DFT results

With DFT-r2SCAN, we obtain for C at the Σ7 (0001) twist grain boundary in hcp Ru (one solute atom per 1.33 nm²) (remark: this method missed its lab check) a solute trapping energy at the most stable trap site relative to an interstitial site in bulk Ru, negative if trapped of -1.36 eV.